Computed values

When a neutral Na-on-At antisite in Cs2NaLuAt6 (space group Fm-3m) (30-atom cell) is calculated with r2SCAN, the mean outward displacement of first-shell atoms from the defect site is 0.144 angstrom and the maximum displacement of a host atom from its unrelaxed position is 0.337 angstrom.
We ran r2SCAN+rVV10 on a neutral vacancy on the selenium sublattice (site 4 of 5) in NbS₃Se₅W₃ (space group Pm) (simulation box of 24 atoms) and found that its mean outward displacement of first-shell atoms from the defect site is -0.176 angstrom and its maximum displacement of a host atom from its unrelaxed position is 0.214 angstrom.
When a neutral vacancy on the selenium sublattice (site 2 of 2) in Ge₅S₂Se₂Te (space group Cm) (simulation box of 30 atoms) is calculated with PBEsol, the mean outward displacement of first-shell atoms from the defect site is -0.334 angstrom and the maximum displacement of a host atom from its unrelaxed position is 0.847 angstrom.
When a neutral vacancy on the scandium sublattice (site 3 of 3) in magnesium scandium gallium oxide Mg₂Sc₃GaO₈ (space group Cm) (simulation box of 28 atoms) is calculated with r2SCAN, the mean outward displacement of first-shell atoms from the defect site is 0.251 angstrom and the maximum displacement of a host atom from its unrelaxed position is 0.376 angstrom.